Q: What does r2SCAN+rVV10 give for RhSbSe4 (C2/m)?
A: The Rh phonon band center is 195 cm⁻¹, the Sb phonon band center is 146 cm⁻¹ and the Se phonon band center is 158 cm⁻¹.